First-principles data

According to r²SCAN, a (10-14)-oriented surface of rhombohedral HfLaN$_{2}$ (space group R-3m, No. 166) has an adsorption energy of whole CH4 in r2SCAN of -0.16 eV and an energy of CH4's fragments side by side in r2SCAN of 0.07 eV.
At the r²SCAN level, tetragonal Ga$_{2}$V (space group I4$_{1}$/amd, No. 141) shows a net magnetic moment of 0.00 μB per atom.
According to VASP (PBE), Rh deposited on Rh(100) at 620 K at a rate of 0.1 ML/s has a terrace barrier of 0.800 eV, a descent barrier of 1.03 eV, a log10 of the islands per cm² of 12.00, a seed left bare at 1 ML of 26.2 % and an atoms swapped into the seed of 0.0 %.
At the r²SCAN+rVV10 level, rhombohedral Cu$_{5}$TeCl$_{3}$ (space group R3m, No. 160) shows a computed band gap of 0.33 eV.